Computed values

SevenNet-0 (machine-learned potential) predicts that 4H-ZnSe (+1.2% biaxial strain in the (0001) plane) has a strain energy per atom of 2.308 meV atom⁻¹ and an average in-plane normal stress (+ tensile, − compressive) of 1.279 GPa.

PBE+D3 gives GaAlAsSb (R3m, #160) (+2% biaxial strain in the (10-10) plane) a strain energy per atom of 7.261 meV atom⁻¹ and an average in-plane normal stress (+ tensile, − compressive) of 2.240 GPa.

PBEsol predicts that wurtzite ZnO (P6$_{3}$mc, #186) (-2.4% biaxial strain in the (0001) plane) (remark: doubtful) has a strain energy per atom of 9.312 meV atom⁻¹.

SevenNet-l3i5+D3(BJ) (machine-learned potential) gives Hf$_{3}$SnS$_{8}$ (P$\bar{3}$m1, #164) (+3% biaxial strain in the (0001) plane, other dimensions held) a strain energy per atom of 19.70 meV atom⁻¹ and an average in-plane normal stress (+ tensile, − compressive) of 4.522 GPa.

PET-OMAD-S (machine-learned potential) gives ScInAl2N4 (P2/m) (+2.4% shear strain between [001] and [010]) a strain energy per atom of 2.898 meV atom⁻¹ and a shear stress σ$_{s}$ of 3.848 GPa.

rigid-ion Morse (force field) predicts that LiAlSn$_{2}$O$_{6}$ (R3, #146) (-1.2% biaxial strain in the (0001) plane) has a strain energy per atom of 3.618 meV atom⁻¹ and an average in-plane normal stress (+ tensile, − compressive) of -4.623 GPa.

SevenNet-0 (machine-learned potential) predicts that Pb2ZrTiO6 (Pmm2) (-2.25% biaxial strain in the (001) plane) has a strain energy per atom of 4.822 meV atom⁻¹ and an average in-plane normal stress (+ tensile, − compressive) of -2.086 GPa.

r2SCAN predicts that Ag$_{3}$Cu$_{3}$Sn$_{2}$ (Pmm2, #25) (+1.5% biaxial strain in the (100) plane) (remark: doubtful) has a strain energy per atom of 1.776 meV atom⁻¹.

PET-OMat-S (machine-learned potential) predicts that GaAlO3 (R3c) (+1.2% biaxial strain in the (0001) plane) has a strain energy per atom of 3.994 meV atom⁻¹ and an average in-plane normal stress (+ tensile, − compressive) of 5.595 GPa.

GFN1-xTB (tight binding) predicts that WZ InAs (+3% biaxial strain in the (0001) plane) has a strain energy per atom of 13.41 meV atom⁻¹ and an average in-plane normal stress (+ tensile, − compressive) of 2.502 GPa.

PET-OMat-S (machine-learned potential) predicts that TaWN2 (P3m1) (+3% biaxial strain in the (11-20) plane) has a strain energy per atom of 24.02 meV atom⁻¹ and an average in-plane normal stress (+ tensile, − compressive) of 10.64 GPa.

PBEsol predicts that CsCl-type RbBr (+2.25% uniaxial strain along [110]) has a strain energy per atom of 0.966 meV atom⁻¹ and a uniaxial stress (+ tensile, − compressive) of 0.455 GPa.

PET-OMat-S (machine-learned potential) gives ScZnAlO$_{4}$ (R3m, #160) (-1.2% biaxial strain in the (0001) plane) a strain energy per atom of 3.001 meV atom⁻¹ and an average in-plane normal stress (+ tensile, − compressive) of -3.667 GPa.

PET-OMat-S+D3(BJ) (machine-learned potential) predicts that GeSi$_{2}$N$_{4}$ (Pm, #6) (-2.4% biaxial strain in the (100) plane, other dimensions held) has a strain energy per atom of 21.17 meV atom⁻¹ and an average in-plane normal stress (+ tensile, − compressive) of -13.30 GPa.

MACE-MPA-0 (machine-learned potential) predicts that cubic In$_{2}$Ge$_{2}$O$_{7}$ (-1% biaxial strain in the (110) plane) has a strain energy per atom of 2.065 meV atom⁻¹ and an average in-plane normal stress (+ tensile, − compressive) of -3.083 GPa.

PBEsol gives PbSnSbCl (R3m, #160) (+2% biaxial strain in the (0001) plane) a strain energy per atom of 3.986 meV atom⁻¹ and an average in-plane normal stress (+ tensile, − compressive) of 1.056 GPa.

MACE-MPA-0 (machine-learned potential) predicts that SnSiSe$_{4}$ (C2, #5) (+1% biaxial strain in the (001) plane) has a strain energy per atom of 0.695 meV atom⁻¹ and an average in-plane normal stress (+ tensile, − compressive) of 0.329 GPa.

PET-OMat-S (machine-learned potential) predicts that AgAl (P$\bar{6}$m2, #187) (+1.6% biaxial strain in the (0001) plane, other dimensions held) has a strain energy per atom of 4.565 meV atom⁻¹ and an average in-plane normal stress (+ tensile, − compressive) of 2.642 GPa.

PET-OMat-S (machine-learned potential) predicts that HfTaNbN3 (Imm2) (+3.6% uniaxial strain along [001]) has a strain energy per atom of 11.36 meV atom⁻¹ and a uniaxial stress (+ tensile, − compressive) of 8.816 GPa.

SevenNet-l3i5 (machine-learned potential) predicts that CoNiCu (Imm2, #44) (-1.5% biaxial strain in the (100) plane) has a strain energy per atom of 6.805 meV atom⁻¹ and an average in-plane normal stress (+ tensile, − compressive) of -6.689 GPa.

PBE predicts that Ga3As2Sb (Cm) (+1.6% uniaxial strain along [001]) has a strain energy per atom of 1.802 meV atom⁻¹ and a uniaxial stress (+ tensile, − compressive) of 1.429 GPa.

PBEsol predicts that MgZn$_{2}$SeTe$_{2}$ (Imm2, #44) (-0.8% biaxial strain in the (001) plane) has a strain energy per atom of 0.700 meV atom⁻¹ and an average in-plane normal stress (+ tensile, − compressive) of -0.478 GPa.

r2SCAN predicts that Na5H7Se4O18 (P-1) (+2.4% biaxial strain in the (010) plane) has a strain energy per atom of 2.027 meV atom⁻¹ and an average in-plane normal stress (+ tensile, − compressive) of 1.378 GPa.

PBE gives W$_{3}$GeSi$_{5}$ (Imm2, #44) (+1.6% biaxial strain in the (001) plane, other dimensions held) a strain energy per atom of 10.81 meV atom⁻¹ and an average in-plane normal stress (+ tensile, − compressive) of 7.625 GPa.